Computed values

NbTiSi2 (space group Cmmm), (010) surface, 9.0 Å film by DFT-PBEsol → surface energy γ 1.47 J/m2
SnGe2Se2Te (space group P3m1) by DFT-PBE → volume per atom 26.6 Å3/atom
LiC (space group Immm) by HSEsol → computed band gap 4.68 eV
VBiP2Br2 (space group Pm), atomically thin sheet, 2 layers by PBE+D3(BJ) → magnetic moment 0.03 μB per atom
In2PAs (space group R3m) by DFT-PBE → unit-cell parameter a 4.291 Å, lattice constant c 21.04 Å, crystal density 4.981 g/cc, average nearest-neighbor distance ⟨d_NN⟩ 2.606 Å, closest atom–atom distance 2.582 Å
Sn3Ti2S5Se5 (space group P3m1), Sb at the Sn position (site 3 of 3), 16.7% Sb by DFT (LDA) (remark: doubtful) → total magnetic moment per cell 0.029 μ_B, largest on-site spin moment 0.005 μ_B
Al4PAs3 (space group R3m) by r2SCAN0 → computed max. energy gap near E_F 2.958 eV, computed highest occupied to lowest unoccupied eigenvalue gap 2.958 eV
InAg (space group P-6m2), Cu at the Ag position, 1 in 18 by DFT-PBE → density of states within about 0.4 eV of the Fermi energy 0.350 states/eV per atom
La2OSeS (space group Pmn2_1) by SevenNet-l3i5 (machine-learned potential) → bulk modulus B 60 GPa
SnGeS4 (space group I4_1/a) by DFT (LDA) (remark: doubtful) → reciprocal of the direction-averaged inverse hole effective mass 1.440 m₀
C14 YMg2 (space group P6_3/mmc), (10-10) surface, 5.2 Å film by DFT-PBE → density of states within about 0.2 eV of the Fermi energy 1.226 states/eV per atom
SnCs2Br2I4 (space group Imm2), (110) surface, 6.9 Å film by DFT-PBE → IP 5.81 eV
NbC (space group P6_3/mmc), (10-10) surface, 16.2 Å film by DFT-PBE → WF 3.53 eV [experimental value: NbC (Fm-3m): work function 3.8 eV]
AlGa3N3P (space group P3m1) by DFT (LDA) → density of states within about 0.4 eV of the Fermi energy 0.065 states/eV per atom
BiNbS2Se2 (space group Pm), sheet, 2 layers by DFT-HSE06 → computed band gap 0.59 eV
Al2GaInSb4 (space group Cm), (010) surface, 8.8 Å film by DFT-r2SCAN → EA 3.96 eV
gamma-CuBr (space group F-43m), (110) surface, 15.8 Å film by revPBE+U (remark: doubtful: the cells may differ in a second way, such as a distortion that only some of them made, so their differences needn't come from the stated change) → EA 3.98 eV
GaAl2, (001) film, about 9 Å thick ({111} on the underlying cubic axes), with Cd for the outermost Al by DFT-PBE → average nearest-neighbor distance ⟨d_NN⟩ 2.861 Å, z_max − z_min of the atomic positions 8.505 Å, first-neighbor distance from a substitutional site to the film's host atoms 2.914 Å
ZnHg4Te5 (space group Imm2), (100) surface, 9.0 Å film by DFT (LDA) → EA 4.29 eV
AlGaSb2 (space group P-4m2), Se at the Sb position, 1 in 16 by revPBE (remark: doubtful: it includes the strain energy of another functional's geometry) → ΔE_sub -0.36 eV
SnNiTl2Te4 (space group I-42m) by PET-OMat-S (machine-learned potential) (remark: doubtful: it relaxed to a cell whose proportions differ from the given one's by over 8%; without LO-TO splitting) → highest optical phonon frequency at Γ 213 cm⁻¹
Cd2TeSe (space group P-4m2) by PET-OMAD-S (machine-learned potential) → bulk modulus B 45 GPa
TiSi3C4 (space group P3m1), (11-20) surface, 6.3 Å film by DFT-PBE → computed band gap 1.10 eV
monoclinic HfO2, (010) surface, 10.3 Å film by DFT-r2SCAN → IP 3.77 eV
Pd2TeSe3 (space group P21), sheet, 1 layer by PBE+rVV10L (remark: doubtful: it includes the strain energy of another functional's geometry) → cleavage energy 0.39 J/m2
Ga2AsSb (space group P3m1), (11-20) surface, 10.6 Å film by SCAN (remark: doubtful: it includes the strain energy of another functional's geometry) → surface energy γ 0.49 J/m2
Al4PSbAs2 (space group Pm) by DFT-PBEsol → Vickers hardness predicted by an empirical model 5.657 GPa, aggregate compressional wave velocity V_P 5.769 km/s, isotropic aggregate V_S 3.229 km/s, Debye temperature from elastic wave velocities 372.5 K
Sn2Ge3SiN8 (space group Cm), neutral N vacancy (site 6 of 6), 28-atom cell, from the pure elements by DFT-PBEsol → defect formation energy 1.88 eV
NbMoCN (space group P3m1), O substituting for N (next to 6 Mo), 1 in 8 by DFT-PBE → ΔE_sub -1.15 eV
BAs, neutral As antisite on the B site in a sheet, 32-atom cell by RPBE+D3 (remark: doubtful) → IP 5.09 eV
PbSe (space group Cmcm), sheet, 2 layers by rev-vdW-DF2 → average nearest-neighbor distance ⟨d_NN⟩ 2.827 Å, z_max − z_min of the atomic positions 8.852 Å, mean interlayer d-spacing 6.008 Å
MoW2S6 (space group Cm) by PBE+D3(BJ) → unit-cell parameter a 12.18 Å, unit cell dimension b 3.156 Å, lattice constant c 9.456 Å